Computed values

r²SCAN run on Y6Zn23C in Fm-3m finished: electric field gradient Vzz at Y = -0.55 ×10²¹ V/m², (Vxx − Vyy)/Vzz at the Y site = 0.00, electric field gradient Vzz at C = 0.00 ×10²¹ V/m²
r²SCAN run on Al2CTe in I-42d finished: electric field gradient Vzz at Te = -12.3 ×10²¹ V/m², (Vxx − Vyy)/Vzz at the Te site = 0.00